the reaction HCOOH* → COOH* + H* on Ru(0001) | harmonic transition-state theory on rev-vdW-DF2 (remark: this method missed its lab check on barriers) | log10 of the rate constant of the forward reaction in s⁻¹ at 200 °C 10.9 | log10 of the rate constant of the forward reaction in s⁻¹ at 300 °C 11.1 | log10 of the rate constant of the forward reaction in s⁻¹ at 400 °C 11.3 | lg(k_rev/s⁻¹) at 300 °C, site-normalised, unit coverages 4.3 | log10 of the probability of reaction per surface impingement from the gas at 300 °C 0.0
alpha-aluminum(III) oxide, tungsten substitutional on aluminum, defect charge of +3 | HSE06 (partly with r2SCAN force constants) + T-matrix (remark: not checked against measurements; the defect's scattering is probably a little low; a weak resonance can come from the cell's size) | frequency of resonant phonon scattering 3.3 THz
otherwise adsorbate-free Si(001)-(2×1), reaction AlCl2* → AlCl* + Cl* (decomposition of an adsorbed fragment; the group's Cl moves to a surface Si atom that is two bonds from its site, and its Al atom bonds to a surface Si atom that is three or more bonds from its site) at the two atoms of one dimer (Si-AlCl2 and Si-Cl), slab model with a 2.36 nm² lateral cell | HSE06-D3(BJ)//r2SCAN+rVV10 (remark: r2SCAN+rVV10 missed its lab check on barriers; the saddle may be that of another motion; the surface rearranged as it relaxed) | reaction barrier starting from an intermediate, E_act 0.32 eV | reverse barrier height with respect to an intermediate 0.32 eV | overall kinetic barrier (largest cumulative energy climb between any state and a later one) 0.32 eV
diffusion of the interstitial H along the Σ5 (310)[001] symmetric tilt grain boundary in CsCl-type RhAl | r2SCAN meta-GGA (remark: not checked against measurements) | migration barrier along [001] 0.29 eV | migration barrier along [1-30] 1.21 eV | lowest-direction migration energy relative to bulk -0.05 eV | migration barrier in the easiest direction minus the bulk's, plus the segregation energy -1.51 eV
InGaZnO4 in the amorphous phase, Zn atom (bonded to 3 O; to 4 O without the defect; 1.73 Å from the defect) at an O vacancy (charge 0; the missing O was bonded to 1 In, 1 Ga and 2 Zn; nearest metals Ga at 1.5 Å, Zn at 1.7 Å, In at 2.3 Å, Zn at 2.6 Å and Zn at 3.3 Å) | r2SCAN meta-GGA (remark: not checked against measurements; a learned potential made the glass; with the core hole its sign may differ) | initial-state ΔBE(Zn 1s) vs. the Zn mean in the defect-free film 0.69 eV | Zn 1s BE shift (initial state only, same atom, defective minus pristine) 0.68 eV
a free-standing (001) film of 6 cation layers cut from polar orthorhombic (Pca21) HfO2, polar axis c, at +3% biaxial strain, bare, faces named by its polarization as cut | HSE06 on r2SCAN+rVV10 geometries (remark: not checked against measurements; the film left that phase as it relaxed, and what it became depends on the search) | surface excess energy per unit area, averaged over both sides and referenced to the equally strained crystal 1.307 J m-2 | E_rel (ref. bulk m-phase, P21/c, at zero strain) 527.6 meV per cation | vacuum level offset ΔE_vac (positive polar face minus negative polar face) 0.00 eV
wurtzite aluminium nitride, gold substitutional on aluminum | r2SCAN with HSE06 band edges (remark: spin-orbit coupling matters here, and is left out; less sure for a partly filled d or f shell; the host's gap may be too narrow) | (1+/2+) CTL above the VBM 0.30 eV | (1+/2+) CTL below the CBM 5.30 eV | (0/1+) CTL above the VBM 1.42 eV | (0/1+) CTL below the CBM 4.18 eV | (1-/0) CTL above the VBM 2.20 eV | (1-/0) CTL below the CBM 3.40 eV
gaseous CoCl2(tmeda)⁺, quintet, cation of: dichloro(tetramethylethylenediamine)cobalt | ωB97X-D3(BJ) | charge on the Co atom from Hirshfeld population analysis (HPA) 0.42 e | Hirshfeld charge q(Cl) per atom -0.10 e | Hirshfeld charge on the tetramethylethylenediamine ligand 0.79 e | Co Hirshfeld spin population 2.95 | Hirshfeld spin population on each Cl atom 0.37 | Hirshfeld spin population on the tetramethylethylenediamine ligand 0.32